r2SCAN+SOC predicts that PtTe (#194) has a density of electronic states g(E) within roughly 0.2 eV on either side of the Fermi level of 0.543 states/eV per atom.